DFT results

Formula & Space group & System & Method & Remark & Result \\
\hline
Ba6PdAg5 & Cmmm & (010) surface, 16.7 Å film & HSE06 & doubtful: it includes the strain energy of another functional's geometry & surface energy 0.39 J/m^2 \\
Fe2MoS8W5 & #1 & - & HSE06 & doubtful: it includes the strain energy of another functional's geometry & ΔHf -0.56 eV atom⁻¹ \\
(101)-oriented α-thorium(IV) chloride surface & - & film 11.5 angstroms in thickness & HSE06 & - & calculated direct band gap 5.608 eV \\
AsIn4P2Sb & #115 & Si-for-Sb substitution (Si_Sb), 1-in-4 replacement & HSEsol & - & calculated E_LUMO − E_HOMO 0.000 eV \\
indium sulphide & #70 & neutral S vacancy (V_S) (site 1 of 2), supercell of 40 atoms, under sulfur-rich conditions & AM05 & doubtful: it includes the strain energy of another functional's geometry & ΔEf 1.81 eV \\
AlCuRh2 & #123 & Hg-for-Al substitution (Hg_Al), 1-in-8 replacement & r2SCAN+SOC & - & substitution energy 3.21 eV \\
(0001)-oriented CmCl3 surface & #176 & film 6.2 angstroms in thickness & HISS & - & CBM depth below vacuum 2.79 eV \\
Ag2Au2BiIn2Sb & #38 & - & optB88-vdW & doubtful: it includes the strain energy of another functional's geometry & E_mix (ref. In2Au4BiSb and In2Ag4BiSb, both Amm2) 3.391 meV/atom \\
Sr6ZnBi2 & P-62m & (10-10) surface, 22.9 Å film & HSE06 & - & vacuum work function 2.53 eV \\
(100)-oriented NO5Sc5 surface & #12 & film 14.0 angstroms in thickness & SevenNet-0 (machine-learned potential) & - & surface energy 1.71 J/m^2 \\
Ca2In3 & Fdd2 & Zn substituting for In (site 1 of 2), 1 in 18 & PBEsol & - & density of states N(E) averaged over approximately EF ± 0.4 eV 0.517 states/eV per atom \\
Ge2ScY & #26 & neutral Ge vacancy (V_Ge) (next to 2 Ge, 3 Sc and 4 Y), 32-atom cell, chemical potentials of the pure elements & PET-OMat-S (machine-learned potential) & - & ΔEf 2.11 eV \\
Ge5Si11 & #156 & - & r²SCAN & - & lattice parameter a 3.878 angstrom; lattice parameter c 25.64 angstrom \\
Nb2VO6 & P42/mnm & Ta substituting for V, 1 in 4 & r²SCAN & not the ground state; doubtful & density of states N(E) averaged over approximately EF ± 0.4 eV 0.330 states/eV per atom; spin polarization P close to the Fermi level 27.69 %; total magnetic moment per cell 7.821 μ_B \\
Co8InMn4Zn3 & #221 & - & LDA & - & bulk modulus B 229 GPa \\
tin(IV) selenide & #166 & sheet, 2L & rVV10 & - & IP 6.11 eV \\